First-principles data

formula; symmetry; case; functional; result; experimental value
HgSe (mercury selenide); Pnma; -; HISS; calculated electronic band gap 1.06 eV; HgSe (F-43m): band gap 0.0 eV (zero-gap material)
MgY2HfO6 (magnesium yttrium hafnium oxide); P21/c; (010) facet, 5.7 Å thick; GGA-PBEsol; ionisation energy 5.53 eV; -
Rh; -; Al_Rh, 1/27 substitution; r²SCAN; "a-axis length 3.799 Å; average distance from the dopant site to its 12 nearest neighbors 2.665 Å; relative change in mean atomic volume -0.053 %"; -
Pd2Zn5 intermetallic; -; (100)-oriented slab, approx. thickness 13 Å, Li instead of the outermost Zn; GAM; electronic density of states near the Fermi level (within about 0.2 eV) 0.329 states/eV per atom; -
PtRhNiAl3 intermetallic; I4/mmm; -; r²SCAN; formation enthalpy -0.94 eV/atom; -
BaIrRhB2 (barium iridium rhodium boride); I-4m2; (100) facet, 7.8 Å thick; r²SCAN; electronic density of states near the Fermi level (within about 0.2 eV) 0.309 states/eV per atom; -
ScRuNiSi2 (scandium ruthenium nickel silicide); I-4m2; -; GGA-PBEsol; K0 171 GPa; -
Nb5Au intermetallic; P2/m; -; r²SCAN; volume 17.7 Å³/atom; -
ScZrGa4; F-43m; -; GGA-PBEsol; electronic density of states near the Fermi level (within about 0.4 eV) 0.410 states/eV per atom; -
D88 V5Si3; -; Sb_Si, 1/12 substitution; LDA; "electronic density of states near the Fermi level (within about 0.4 eV) 0.864 states/eV per atom; total magnetic moment per cell 0.000 μB; max. atomic spin moment ms 0.000 μB"; -
CaLa2Ru intermetallic; C2/m; (100) facet, 12.6 Å thick; r2SCAN+SOC; WF 2.70 eV; -
VNi12Ga3 intermetallic; P4/mmm; -; GGA-PBEsol; "a-axis length 3.524 Å; c 14.06 Å"; -